We ran HSE on interstitial O in amorphous InGaZnO4 of low density (4.75 g/cm³) (at a site where it rests at charge 0 as a peroxide ion, with O bonded to Ga at 1.84 Å, and O bonded to Zn at 1.90 Å, In at 2.18 Å) (remark: a learned potential made the glass; not checked against measurements, and a related check on crystals missed; a single hole may be bound too weakly; one site in one model) and found that its transition level ε(0/-) measured down from the CBM is 0.52 eV, its transition level ε(-/2-) measured down from the CBM is 1.33 eV, its acceptor ionization energy (0/-) is 2.06 eV and its transition level ε(-/2-) measured from the VBM is 1.26 eV.